Simulation summary

compound; case; functional; remark; stable charge state with the Fermi level at the VBM of monoclinic HfO2 [e]; stable charge with the Fermi level at the CBM of monoclinic HfO2 [e]
V_O + F near the interface of m-HfO2(001) on amorphous SiO2; 0.8 Å from interface 2 in m-HfO2; HSE06 hybrid DFT; "one site in one model; shallow levels aren't counted; includes a wider rearrangement of the stack"; 1; -1